## Mg4As2S in I-42d
DFT-HSE06 results
volume: 18.8 Å^3/atom